DFT results

## monoclinic RbCuTe3(001) (space group C2/c), 15.4 Å thick film
optB88-vdW results
E_vac − E_F: 4.79 eV

## AuCu I(101), 19.9 Å thick film
PBEsol results
E_vac − E_F: 5.11 eV

## tetragonal TiMnSb(001) (space group P4/nmm), 6.0 Å thick film
GAM results
E_vac − E_F: 3.41 eV

## MgPd3Cu2, (10-10) thin film, ~7 Å thick ({211} of the parent cubic lattice), outermost Cu replaced by Ni
r2SCAN results
remark: doubtful: the cell isn't fully relaxed
E_vac − E_F: 4.54 eV

## trigonal IrCo4Ni3(11-20) (space group P3m1), 3.8 Å thick film
BLYP results
E_vac − E_F: 3.92 eV

## hexagonal Sc3RhIn3Sn2(10-10) (space group P-62m), 12.7 Å thick film
HISS results
E_vac − E_F: 3.85 eV

## Y3Zn2Ga, (110) thin film, film thickness ~8 Å
HSEsol results
E_vac − E_F: 3.75 eV

## tetragonal RuNiCuAl2(110) (space group I4mm), 4.2 Å thick film
AM05 results
E_vac − E_F: 4.68 eV

## hexagonal Ti4GaC2As(11-20) (space group P-6m2), 7.7 Å thick film
r2SCAN results
E_vac − E_F: 3.70 eV

## tetragonal Mg2Ru2Sn(100) (space group P4/mbm), 9.9 Å thick film
rev-vdW-DF2 results
E_vac − E_F: 4.06 eV

## In3Te2, (11-20) film, about 9 Å thick
LDA results
E_vac − E_F: 4.40 eV

## orthorhombic ZrPdGe(010) (space group Pnma), 7.9 Å thick film
r²SCAN+D3(BJ)-ATM results
E_vac − E_F: 4.28 eV

## tetragonal VPt7(100) (space group I4/mmm), 9.7 Å thick film
LDA results
remark: doubtful
E_vac − E_F: 5.46 eV

## tetragonal Ca2Pt2Pd2P3(100) (space group I-4m2), 6.1 Å thick film
r2SCAN results
E_vac − E_F: 4.17 eV

## tetragonal ordered NbW0.5Mo0.5(110) (space group P4/mmm), 9.0 Å thick film
BEEF-vdW results
E_vac − E_F: 4.69 eV

## monoclinic ZrVTe4 (space group P2/m), two-dimensional (2D) nanosheet, layer count 1
r²SCAN+D3(BJ) results
E_vac − E_F: 5.20 eV

## tetragonal RuGeSi(001) (space group P4/nmm), 16.1 Å thick film
r2SCAN results
E_vac − E_F: 4.82 eV

## Zr8N3O2 (space group C2/m), (110) surface, 16.5 Å film
r2SCAN results
E_vac − E_F: 3.02 eV

## tetragonal ScHfRuCo(110) (space group P4mm), 6.7 Å thick film
r2SCAN results
remark: doubtful
E_vac − E_F: 4.36 eV

## tetragonal Ca4Sb2N(100) (space group I4/mmm), 11.8 Å thick film
r2SCAN results
E_vac − E_F: 3.76 eV

## tetragonal Zr4PtGa(101) (space group P4/mcc), 6.3 Å thick film
PBEsol results
E_vac − E_F: 3.79 eV

## orthorhombic VWMo2Si8(010) (space group Cmm2), 3.9 Å thick film
MGGAC results
E_vac − E_F: 4.69 eV

## Ti3Cr2N5 (space group Immm), (001) surface, 14.6 Å film
PBEsol results
E_vac − E_F: 3.44 eV

## orthorhombic AgCu5(010) (space group Amm2), 5.3 Å thick film
PBEsol results
E_vac − E_F: 4.54 eV